Simulation summary

Ni₃IrSi₄ (Pm), aluminum substitutional on silicon (site 2 of 4), dopant: Al, 12.5% by GGA-PBEsol → density of states within about 0.4 eV of the Fermi level 0.288 states/eV per atom
Na₂Au (I4/mcm), (101) facet, t_film = 4.3 Å by vdW-DF-cx → density of states within about 0.2 eV of the Fermi level 0.341 states/eV per atom
TaNbSSe₃ (P3m1), indium substitutional on tantalum, substitution level 1/4 by vdW-DF-cx → density of states within about 0.4 eV of the Fermi level 0.593 states/eV per atom
Cu2GaBSe4 (I-4), neutral Ga vacancy, 32-atom cell by LDA → calculated widest gap near the Fermi level 1.009 eV, calculated gap between filled and empty levels 0.000 eV